DFT results

Within DD-r²SCAN, Ga on In's site next to a vacancy of In in bixbyite In2O3 [Ia-3] (on the In site with 6 O neighbours at a mean 2.19 Å and the In site with 6 O neighbours at a mean 2.19 Å, net spin 2 μB at charge +1 and 1 μB at charge 0) (remark: the same atoms are lower as another defect; the host also self-traps holes; such values missed their lab check) is found to have a vertical emission energy if radiative (hole capture at charge 0) of 0.34 eV and a vertical photoionization energy (hole release from charge +1) of 2.59 eV.

Cd on C's site in C [Fd-3m] (net spin 1 μB at charge -1 and 0 μB at charge -2) was studied in HISS (remark: such values missed their lab check), where its vertical emission energy if radiative (electron capture at charge -1) equals 2.07 eV, its vertical photoionization energy (electron release from charge -2) equals 2.30 eV, its vertical emission energy if radiative (hole capture at charge -2) equals 3.72 eV and its vertical photoionization energy (hole release from charge -1) equals 3.95 eV.

Within HISS, a palladium substitutional (PdGe) in diamond-cubic germanium [#227] (net spin 0 μB at charge 0 and 1 μB at charge -1) (remark: the spin is unsure; such values missed their lab check) is found to have a vertical emission energy if radiative (electron capture at charge 0) of 0.37 eV, a vertical photoionization energy (electron release from charge -1) of 0.68 eV, a vertical emission energy if radiative (hole capture at charge -1) of 0.38 eV and a vertical photoionization energy (hole release from charge 0) of 0.69 eV.

The tantalum interstitial (Ta_i) in α-aluminum oxide [#167] (net spin 2 μB at charge -1 and 1 μB at charge -2, in a metastable form at charge -1) was studied in HISS (remark: one charge is never the lowest (negative U); such values missed their lab check), where its vertical emission energy if radiative (electron capture at charge -1) equals 1.44 eV, its vertical photoionization energy (electron release from charge -2) equals 3.95 eV, its vertical emission energy if radiative (hole capture at charge -2) equals 5.50 eV and its vertical photoionization energy (hole release from charge -1) equals 8.01 eV.

The complex formed by an arsenic-for-nitrogen substitution and a fluorine-for-nitrogen substitution (AsN–FN) in alpha-gallium(III) nitride (net spin 1 μB at charge +1 and 0 μB at charge 0) was studied in DD-r²SCAN (remark: one charge is never the lowest (negative U); such values missed their lab check), where its vertical emission energy if radiative (electron capture at charge +1) equals 0.39 eV, its vertical photoionization energy (electron release from charge 0) equals 2.48 eV, its vertical emission energy if radiative (hole capture at charge 0) equals 1.21 eV and its vertical photoionization energy (hole release from charge +1) equals 3.30 eV.

Within HISS, a technetium-for-germanium substitution (TcGe) in argutite (germania) (net spin 1 μB at charge +2 and 2 μB at charge +1) (remark: such values missed their lab check) is found to have a vertical emission energy if radiative (electron capture at charge +2) of 3.42 eV and a vertical photoionization energy (hole release from charge +2) of 1.62 eV.

As on Si's site next to interstitial Ni in diamond cubic Si [Fd-3m] (net spin 0 μB at charge +1 and 1 μB at charge 0) was studied in DFT-HSE06 (remark: the pair isn't bound at some charges; depends on the cell's size; such energies were too low in their lab check), where its vertical emission energy if radiative (hole capture at charge 0) equals 1.10 eV and its vertical photoionization energy (hole release from charge +1) equals 1.12 eV.

Within DFT-HSE06, a manganese-for-titanium substitution (MnTi) in rutile titania [#136] (net spin 3 μB at charge 0 and 4 μB at charge -1) (remark: depends on the cell's size; such energies were too low in their lab check) is found to have a vertical emission energy if radiative (electron capture at charge 0) of 0.70 eV and a vertical photoionization energy (electron release from charge -1) of 2.94 eV.

Within DD-r²SCAN, the complex formed by a nitrogen-for-oxygen substitution and an oxygen vacancy (NO–VO) in baddeleyite-type hafnia (on the O site with 4 Hf neighbours at a mean 2.20 Å and the O site with 4 Hf neighbours at a mean 2.20 Å, net spin 0 μB at charge -1 and 1 μB at charge -2, in a metastable form at charge -2) (remark: the pair isn't bound at some charges; the host also self-traps holes; such values missed their lab check) is found to have a vertical emission energy if radiative (hole capture at charge -2) of 5.31 eV.

The complex formed by a titanium-for-aluminum substitution and the hydrogen interstitial (Ti_Al–H_i) in 2H-aluminum nitride (net spin 0 μB at charge +2 and 1 μB at charge +1, in a metastable form at charge +2) was studied in HISS (remark: one charge is never the lowest (negative U); the pair isn't bound at some charges; such values missed their lab check), where its vertical emission energy if radiative (electron capture at charge +2) equals 2.97 eV, its vertical photoionization energy (electron release from charge +1) equals 4.99 eV, its vertical emission energy if radiative (hole capture at charge +1) equals 1.62 eV and its vertical photoionization energy (hole release from charge +2) equals 3.65 eV.

The complex formed by a phosphorus-for-carbon substitution and a titanium-for-silicon substitution (PC–TiSi) in 4H-silicon carbide (on the quasi-cubic site of C and the quasi-cubic site of Si, net spin 0 μB at charge +1 and 1 μB at charge 0) was studied in HISS (remark: such values missed their lab check), where its vertical emission energy if radiative (electron capture at charge +1) equals 0.78 eV, its vertical photoionization energy (electron release from charge 0) equals 1.65 eV, its vertical emission energy if radiative (hole capture at charge 0) equals 2.03 eV and its vertical photoionization energy (hole release from charge +1) equals 2.90 eV.

Within DD-r²SCAN, the complex formed by a magnesium-for-silicon substitution and a silicon-on-nitrogen antisite defect (MgSi–SiN) in beta-silicon nitride (on the N site with 3 Si neighbours at a mean 1.73 Å, net spin 1 μB at charge 0 and 0 μB at charge -1, in a metastable form at charge -1) (remark: such values missed their lab check) is found to have a vertical emission energy if radiative (electron capture at charge 0) of 1.51 eV, a vertical photoionization energy (electron release from charge -1) of 3.32 eV, a vertical emission energy if radiative (hole capture at charge -1) of 3.64 eV and a vertical photoionization energy (hole release from charge 0) of 5.44 eV.

A cobalt-for-lanthanum substitution (CoLa) in hexagonal lanthana (net spin 4 μB at charge 0 and 3 μB at charge -1) was studied in DFT-HSE06 (remark: the host also self-traps holes; such energies were too low in their lab check), where its vertical emission energy if radiative (hole capture at charge -1) equals 0.81 eV and its vertical photoionization energy (hole release from charge 0) equals 3.37 eV.

Fe on Zr's site in monoclinic ZrO2 [P21/c] (net spin 5 μB at charge -1 and 4 μB at charge -2) was studied in DFT-r2SCAN (remark: such energies were too low in their lab check), where its vertical emission energy if radiative (electron capture at charge -1) equals 0.34 eV and its vertical photoionization energy (electron release from charge -2) equals 1.90 eV.

The complex formed by a boron-for-silicon substitution and the copper interstitial (B_Si–Cu_i) in alpha-quartz silicon dioxide [#154] (net spin 1 μB at charge +1 and 0 μB at charge 0) was studied in DFT-HSE06 (remark: such energies were too low in their lab check), where its vertical emission energy if radiative (electron capture at charge +1) equals 3.79 eV, its vertical photoionization energy (electron release from charge 0) equals 6.31 eV, its vertical emission energy if radiative (hole capture at charge 0) equals 1.51 eV and its vertical photoionization energy (hole release from charge +1) equals 4.03 eV.

Within HISS, the nitrogen interstitial (N_i) in ordered Hf0.5Zr0.5O2 [#7] (net spin 0 μB at charge -1 and 1 μB at charge -2) (remark: one charge is never the lowest (negative U); the host also self-traps holes; such values missed their lab check) is found to have a vertical emission energy if radiative (hole capture at charge -2) of 1.54 eV.

A titanium-for-yttrium substitution (TiY) in cubic yttria (on the Y site with 6 O neighbours at a mean 2.28 Å, net spin 1 μB at charge 0 and 2 μB at charge -1) was studied in DFT-r2SCAN (remark: the host also self-traps holes; such energies were too low in their lab check), where its vertical emission energy if radiative (hole capture at charge -1) equals 3.46 eV.

Within DFT-HSE06, a gold-for-gallium substitution (AuGa) in monoclinic gallium(III) oxide (on the Ga site with 6 O neighbours at a mean 2.00 Å, net spin 0 μB at charge 0 and 1 μB at charge -1) (remark: the host also self-traps holes; such energies were too low in their lab check) is found to have a vertical emission energy if radiative (hole capture at charge -1) of 1.89 eV.

Within DFT-r2SCAN, a molybdenum-for-gallium substitution (MoGa) in zinc blende gallium(III) arsenide [#216] (net spin 1 μB at charge 0 and 0 μB at charge -1) (remark: the spin is unsure; one charge would lose its carrier to a band; such energies were too low in their lab check) is found to have a vertical emission energy if radiative (hole capture at charge -1) of 0.95 eV.

The complex formed by a nitrogen-for-oxygen substitution and a silicon-for-gallium substitution (NO–SiGa) in InGaZnO4 (IGZO) [#10] (with its cations ordered, on the O site with 2 Ga + 2 Zn neighbours at a mean 2.03 Å, net spin 1 μB at charge +3 and 0 μB at charge +2) was studied in DD-r²SCAN (remark: the pair isn't bound at some charges; such values missed their lab check), where its vertical emission energy if radiative (electron capture at charge +3) equals 0.99 eV and its vertical photoionization energy (hole release from charge +3) equals 3.10 eV.

A vacancy of Ti in tetragonal SrTiO3 [I4/mcm] (net spin 0 μB at charge 0 and 1 μB at charge -1, in a metastable form at charge 0) was studied in DFT-HSE06 (remark: a lower electronic state was found; one charge is never the lowest (negative U); one charge would lose its carrier to a band; depends on the cell's size; may include a distortion of the host itself; such energies were too low in their lab check), where its vertical emission energy if radiative (electron capture at charge 0) equals 2.10 eV and its vertical photoionization energy (hole release from charge 0) equals 1.25 eV.

Within DFT-HSE06, a phosphorus vacancy (VP) in cubic gallium(III) phosphide (net spin 0 μB at charge +1 and 1 μB at charge 0) (remark: one charge is never the lowest (negative U); such energies were too low in their lab check) is found to have a vertical emission energy if radiative (electron capture at charge +1) of 0.60 eV, a vertical photoionization energy (electron release from charge 0) of 1.44 eV, a vertical emission energy if radiative (hole capture at charge 0) of 0.82 eV and a vertical photoionization energy (hole release from charge +1) of 1.66 eV.

A ruthenium-for-tin substitution (RuSn) in rutile stannic oxide [#136] (net spin 3 μB at charge +1 and 2 μB at charge 0) was studied in DFT-HSE06 (remark: such energies were too low in their lab check), where its vertical emission energy if radiative (electron capture at charge +1) equals 0.81 eV, its vertical photoionization energy (electron release from charge 0) equals 2.18 eV, its vertical emission energy if radiative (hole capture at charge 0) equals 0.68 eV and its vertical photoionization energy (hole release from charge +1) equals 2.05 eV.

Within DFT-HSE06, a rhenium-for-indium substitution (ReIn) in zinc blende indium(III) phosphide (net spin 1 μB at charge +1 and 0 μB at charge 0) (remark: such energies were too low in their lab check) is found to have a vertical emission energy if radiative (electron capture at charge +1) of 0.69 eV, a vertical photoionization energy (electron release from charge 0) of 0.89 eV, a vertical emission energy if radiative (hole capture at charge 0) of 0.46 eV and a vertical photoionization energy (hole release from charge +1) of 0.66 eV.